DFT results

Ni4GeSi3 (Pm) by PET-OMat-S (machine-learned potential) → shear modulus (Hill average) 58.65 GPa, Young's modulus (Hill average) 156.3 GPa
Sn4SSe2Te (Pm) by rev-vdW-DF2 → hole mass (harmonic mean over directions) 0.494 m_e